Compound & Space group & Case & Functional & Remark & Energy of NH3's fragments side by side in r2SCAN [eV] \\
\hline
(10-14) ZrNbC$_{2}$ surface & R-3m & - & r2SCAN & on (10−14), N next to Zr, H to C & -0.32 \\
Sc3Ge7 & Cmmm & (010) surface & r2SCAN & on the Sc side of (010), next to Sc & -0.82 \\